HSE06-D3(BJ)//r2SCAN+rVV10 gives the reaction Zn(HCOO)* + F* → Zn vacancy + ZnF(HCOO)(g) at a top Zn atom (originally bonded to 4 F and 1 O) on fluorinated wurtzite ZnO(10-10), with 11.9 F per nm² (1.34 nm² cell) (remark: not checked against measurements; the surface is metastable, as it has a lower form) a desorption energy of the etch product of 2.62 eV.

ωB97M-V/SMD//B3LYP-D4 predicts that the Si-N bond-breaking reaction in wet etching of silicon nitride (modeled as a SiF$_3$-NHSiH$_3$ cluster) by aqueous OH⁻ with N(CH$_3$)$_4$⁺ (with 3 extra water molecules treated explicitly, 1 mol L⁻¹ preassembled etchant, via an associative pathway) (remark: this method missed its lab check) has an electronic energy of the third intermediate relative to the separated reactants (adduct) of -117.5 kJ/mol, an electronic energy of the fourth transition state relative to the separated reactants (Si-N breaks) of -116.4 kJ/mol and an electronic energy of the product complex relative to the separated reactants of -175.7 kJ/mol.

rev-vdW-DF2 gives an ordered monolayer of the phosphonic acid C12H24F3O3P (R-PO(OH)2 → RPO3H* + ½ H2, R = 12,12,12-trifluorododecyl) on bare (110)-oriented molybdenum surface (packing density 4.77 molecules/nm², 1 per supercell) a number of gauche bonds in the tails of 0 per cell, a mean number of bonds to the surface of 3 per molecule and a mean bond length from the molecule's O to the surface's Mo of 2.27 Å.

HSE06 gives Ti substituting for Mo in 2H-molybdenum ditelluride (space group P6$_3$/mmc) (remark: this method missed its lab check on levels) a zero phonon line (hole capture at charge -2) of 0.73 eV, a relaxation energy (hole capture at charge -2) of 0.07 eV, an emission peak if radiative (hole capture at charge -2) of 0.66 eV and an emission width at 300 K (hole capture at charge -2) of 0.14 eV.